Relaxed structures from a DFT study of the aqueous cleavage of the Si-C bond of Si(OH)3-CH2F (a cluster model of a low-k film, as made or after a plasma) by HF2⁻; 3 further explicit waters

They can include metastable forms and fragments. Learned potentials proposed many of the starting structures.

The reactants' complex (1 C, 3 F, 12 H, 6 O and 1 Si atoms, charge -1, singlet), relaxed in B3LYP-D4 in a continuum of water:
23
pbc="F F F"
O -0.322 1.259 0.174
Si 0.643 0.741 -1.056
O 1.742 -0.345 -0.515
O -0.309 0.14 -2.246
C 1.575 2.208 -1.761
F 2.355 1.826 -2.89
F 0.559 -2.516 0.395
F 0.025 -1.913 2.552
O 0.394 0.761 2.686
O -1.604 -2.008 -1.177
O -2.794 -0.036 0.39
H -0.001 1.135 1.113
H 1.384 -1.206 -0.173
H -0.824 -0.675 -2
H 0.887 3.002 -2.093
H 2.265 2.643 -1.02
H 0.267 -2.209 1.555
H 1.332 0.929 2.867
H 0.301 -0.22 2.706
H -2.142 -1.437 -0.58
H -0.862 -2.316 -0.608
H -1.96 0.487 0.354
H -2.912 -0.249 1.329

The products' complex (1 C, 3 F, 12 H, 6 O and 1 Si atoms, charge -1, singlet), relaxed in B3LYP-D4 in a continuum of water:
23
pbc="F F F"
O 1.315 1.347 -0.813
Si 2.142 1.087 0.562
O 1.373 1.734 1.838
O 2.589 -0.457 0.746
C -2.219 0.611 -1.263
F -2.264 1.674 -0.33
F 3.518 1.933 0.502
F 1.062 -2.232 -0.177
O -1.086 0.763 2.146
O -0.846 -1.88 1.54
O 0.918 -0.816 -2.333
H 1.172 0.587 -1.444
H 0.445 1.398 2.002
H 1.993 -1.199 0.393
H -1.678 0.964 -2.151
H -1.694 -0.231 -0.794
H -0.141 -2.044 0.851
H -1.585 1.154 1.407
H -1.022 -0.202 1.92
H -3.253 0.339 -1.513
H -1.66 -2.25 1.167
H 0.019 -0.827 -2.694
H 0.904 -1.453 -1.562

An intermediate (1 C, 3 F, 12 H, 6 O and 1 Si atoms, charge -1, singlet), relaxed in B3LYP-D4 in a continuum of water:
23
pbc="F F F"
O -2.296 0.71 0.652
Si -1.263 -0.608 0.491
O -0.787 0.006 -1.08
O 0.316 -0.437 1.113
C -1.777 -2.332 -0.143
F -1.45 -2.584 -1.514
F 2.728 1.245 -2.196
F -1.793 -1.197 2.077
O 0.712 2.141 -1.313
O 2.563 -0.989 -0.479
O 1.225 2.17 1.358
H -2.75 0.723 1.507
H 0.095 1.341 -1.258
H 0.407 -0.801 2.007
H -2.865 -2.478 -0.049
H -1.28 -3.124 0.439
H -0.443 -0.679 -1.671
H 0.911 2.335 -0.361
H 1.829 1.669 -1.816
H 2.657 -0.232 -1.089
H 1.77 -0.779 0.061
H 0.593 2.662 1.903
H 0.896 1.239 1.36
